Computed values

| Formula | Symmetry | Case | Functional | Result |
|---|---|---|---|---|
| Ti₃Mo(001) | Immm, #71 | - | r²SCAN | surface energy per unit area 2.25 J/m2 |
| Ti₃Mn₄Co₅Ge₄ | R3m, #160 | - | r²SCAN | formation enthalpy -0.32 eV/atom |
| YInSe₂ | R-3m, #166 | - | r²SCAN+rVV10 | magnetic moment 0.00 μ_B/atom |
| Mg₃MnO₄ | Cmmm, #65 | temperature: 300 | Boltzmann equation in PET-OMat, on a structure that the potential relaxed and DFT didn't | relative coherence contribution to the lattice thermal conductivity at 300 K (BTE, machine-learned potential) 4.00 %; 4-phonon scattering normalised by total scattering for heat-transporting modes at 300 K (phonon Boltzmann equation, MLFF) 7.0 %; MLIP-BTE mean free path Λ_50 at 50% thermal conductivity accumulation at 300 K 35.6 nm; phonon thermal conductivity along a at 300 K from the BTE with MLIP force constants 15.02 W/m·K; MLIP-based phonon thermal conductivity in the b direction at 300 K from Boltzmann transport theory 16.69 W/m·K; lattice thermal conductivity along [001] at 300 K obtained by solving the BTE with MLIP force constants 18.09 W/m·K |